{"compound": "AuAgIn", "space_group": "P3m1", "system": "neutral Au vacancy (site 2 of 4), 48-atom cell", "method": "PBEsol", "remark": "doubtful", "average DOS within approximately ±0.4 eV of the Fermi level [states/eV per atom]": 0.292}